Calculated properties

## BiGaO3 [R3c]
r2SCAN+rVV10 results
crystal density: 9.09 g/cm3
formation energy with respect to competing phases: 30 meV per atom
cohesive energy (E$_{coh}$): 4.55 eV atom⁻¹

## Hf$_7$Os$_4$Ir$_5$Sn$_4$ [R3m, #160]
DFT-PBE results
crystal density: 15.36 g/cm3
formation energy with respect to competing phases: 49 meV per atom
cohesive energy (E$_{coh}$): 7.00 eV atom⁻¹
DOS(E$_F$): 0.44 per eV per atom

## K$_2$RuTaO$_6$ [Fm$\bar{3}$m, #225]
r2SCAN+rVV10 results
crystal density: 6.26 g/cm3
cohesive energy (E$_{coh}$): 5.61 eV atom⁻¹

## TlCuZn$_2$Te$_4$ [I$\bar{4}$2m, #121]
r2SCAN+rVV10 results
crystal density: 6.41 g/cm3
formation energy with respect to competing phases: 34 meV per atom
cohesive energy (E$_{coh}$): 2.81 eV atom⁻¹

## Na$_5$P$_3$S$_{10}$ [C2, #5]
r2SCAN+rVV10 results
crystal density: 2.09 g/cm3
formation energy with respect to competing phases: 29 meV per atom
cohesive energy (E$_{coh}$): 3.45 eV atom⁻¹

## Cs2ZrF6 [P63mc]
DFT (r2SCAN) results
crystal density: 4.23 g/cm3
formation energy with respect to competing phases: 14 meV per atom
cohesive energy (E$_{coh}$): 5.05 eV atom⁻¹

## Mn2Cr4Te7Se [R3m]
DFT (r2SCAN) results
crystal density: 5.76 g/cm3
formation energy with respect to competing phases: 9 meV per atom
cohesive energy (E$_{coh}$): 3.32 eV atom⁻¹
DOS(E$_F$): 0.05 per eV per atom

## Si5H8Cl4 [I-4]
r2SCAN+D4 results
crystal density: 1.66 g/cm3
formation energy with respect to competing phases: 28 meV per atom

## Ta3CP [Cmcm]
DFT (r2SCAN) results
crystal density: 14.02 g/cm3
formation energy with respect to competing phases: 74 meV per atom
cohesive energy (E$_{coh}$): 7.73 eV atom⁻¹
DOS(E$_F$): 0.48 per eV per atom

## Sr$_2$BC$_3$N$_3$ [Pm, #6]
DFT (r2SCAN) results
crystal density: 2.82 g/cm3
formation energy with respect to competing phases: 451 meV per atom
cohesive energy (E$_{coh}$): 5.63 eV atom⁻¹

## Li$_2$MnReO$_6$ [R3, #146]
DFT (r2SCAN) results
crystal density: 5.96 g/cm3
cohesive energy (E$_{coh}$): 5.05 eV atom⁻¹

## Rb$_2$BiTaO$_6$ [Fm$\bar{3}$m, #225]
DFT (r2SCAN) results
crystal density: 7.82 g/cm3
formation energy with respect to competing phases: 50 meV per atom
cohesive energy (E$_{coh}$): 4.89 eV atom⁻¹

## CaMgNi4 [F-43m]
DFT-PBE results
crystal density: 5.75 g/cm3
cohesive energy (E$_{coh}$): 3.94 eV atom⁻¹
DOS(E$_F$): 1.36 per eV per atom

## ScAlSi [Cmcm, #63]
DFT (r2SCAN) results
crystal density: 3.22 g/cm3
formation energy with respect to competing phases: 11 meV per atom
cohesive energy (E$_{coh}$): 4.71 eV atom⁻¹
DOS(E$_F$): 0.30 per eV per atom

## Hf$_5$NiSn$_3$ [P6$_3$/mcm, #193]
DFT (r2SCAN) results
crystal density: 11.90 g/cm3
formation energy with respect to competing phases: 36 meV per atom
cohesive energy (E$_{coh}$): 5.59 eV atom⁻¹
DOS(E$_F$): 0.79 per eV per atom

## KCuCdSe$_2$ [I$\bar{4}$m2, #119]
DFT (r2SCAN) results
crystal density: 5.02 g/cm3
formation energy with respect to competing phases: 57 meV per atom
cohesive energy (E$_{coh}$): 2.94 eV atom⁻¹

## NaTl$_2$AlF$_6$ [Fm$\bar{3}$m, #225]
DFT (r2SCAN) results
crystal density: 6.65 g/cm3
formation energy with respect to competing phases: -29 meV per atom
cohesive energy (E$_{coh}$): 4.39 eV atom⁻¹

## cubic double perovskite Sr$_2$CrNbO$_6$
DFT (r2SCAN) results
crystal density: 5.65 g/cm3
formation energy with respect to competing phases: -66 meV per atom
cohesive energy (E$_{coh}$): 6.14 eV atom⁻¹

## NaMnVO$_4$ [C2/c, #15]
r2SCAN+U results
crystal density: 3.50 g/cm3

## NaTaCl$_6$ [P312, #149]
DFT (r2SCAN) results
crystal density: 3.22 g/cm3
formation energy with respect to competing phases: 17 meV per atom
cohesive energy (E$_{coh}$): 3.82 eV atom⁻¹

## FeCrReO$_6$ [P$\bar{4}$2$_1$m, #113]
r2SCAN+rVV10 results
crystal density: 7.02 g/cm3
formation energy with respect to competing phases: 17 meV per atom
cohesive energy (E$_{coh}$): 5.70 eV atom⁻¹

## Co2NbO6 [P-31m]
DFT (r2SCAN) results
crystal density: 5.99 g/cm3
formation energy with respect to competing phases: 50 meV per atom
cohesive energy (E$_{coh}$): 5.47 eV atom⁻¹
DOS(E$_F$): 0.57 per eV per atom

## KCdSb [P4/nmm, #129]
r2SCAN+rVV10 results
crystal density: 4.82 g/cm3
formation energy with respect to competing phases: 6 meV per atom
cohesive energy (E$_{coh}$): 2.20 eV atom⁻¹

## Ru$_2$ZrSn [Fm$\bar{3}$m, #225]
DFT (r2SCAN) results
crystal density: 10.28 g/cm3
formation energy with respect to competing phases: -194 meV per atom
cohesive energy (E$_{coh}$): 6.04 eV atom⁻¹

## Na$_4$IrO$_4$ [Pmmm, #47]
DFT (r2SCAN) results
crystal density: 4.27 g/cm3
formation energy with respect to competing phases: 221 meV per atom
cohesive energy (E$_{coh}$): 3.75 eV atom⁻¹

## LiGdPb3Bi3 [R-3m]
DFT (r2SCAN) results
crystal density: 10.05 g/cm3
formation energy with respect to competing phases: 122 meV per atom
cohesive energy (E$_{coh}$): 2.87 eV atom⁻¹
DOS(E$_F$): 0.49 per eV per atom

## Ca2FeIrO6 [C2/m]
DFT (r2SCAN) results
crystal density: 6.19 g/cm3
formation energy with respect to competing phases: 29 meV per atom
cohesive energy (E$_{coh}$): 5.37 eV atom⁻¹
DOS(E$_F$): 0.36 per eV per atom

## ZnSiO$_3$ ilmenite
DFT-PBE results
crystal density: 5.04 g/cm3
formation energy with respect to competing phases: 149 meV per atom
cohesive energy (E$_{coh}$): 5.12 eV atom⁻¹
expt.: density = 5.253 g/cm³ (ilmenite, X-ray density, powder X-ray diffraction)

## Ca$_2$NiSi$_2$ [C2/m, #12]
DFT (r2SCAN) results
crystal density: 3.22 g/cm3
formation energy with respect to competing phases: 62 meV per atom
cohesive energy (E$_{coh}$): 4.18 eV atom⁻¹
DOS(E$_F$): 0.52 per eV per atom

## B19 AuCd [Pmma, #51]
DFT (r2SCAN) results
crystal density: 13.65 g/cm3
formation energy with respect to competing phases: -4 meV per atom
cohesive energy (E$_{coh}$): 2.46 eV atom⁻¹
DOS(E$_F$): 0.25 per eV per atom
expt.: AuCd (trigonal, P31m): density = 14.02 g/cm³ (298 K, X-ray density, X-ray diffraction)

## BaCu2O3 [Fddd]
DFT (r2SCAN) results
crystal density: 6.02 g/cm3
cohesive energy (E$_{coh}$): 4.52 eV atom⁻¹

## Na$_4$SiO$_4$ [P$\bar{1}$, #2]
DFT (r2SCAN) results
crystal density: 2.69 g/cm3
formation energy with respect to competing phases: -71 meV per atom
cohesive energy (E$_{coh}$): 4.54 eV atom⁻¹
expt.: density = 2.5 g/cm³